Simulation summary

r2SCAN meta-GGA run on Y2Pd6B (space group Fm-3m) finished: L* = 75, CIELAB a* = 4, CIELAB b* (+ yellow, − blue) = -2, CIE 1976 a,b chroma = 4
r2SCAN meta-GGA run on Y6P5Te (space group C2/m) finished: L* = 66, CIELAB a* = -1, CIELAB b* (+ yellow, − blue) = 0.00, CIE 1976 a,b chroma = 1
r2SCAN meta-GGA run on Ba2Au3In4Ge (space group P-4m2) finished: L* = 81, CIELAB a* = 2, CIELAB b* (+ yellow, − blue) = 5, CIE 1976 a,b chroma = 5
r2SCAN meta-GGA run on PtAu4 (space group Cmmm) finished: L* = 80, CIELAB a* = 1, CIELAB b* (+ yellow, − blue) = 5, CIE 1976 a,b chroma = 5